Computed values

Compound	Symmetry	Theory	Computed VBM–CBM gap [eV]
Hf2TiVO8	#8	PBE0	3.5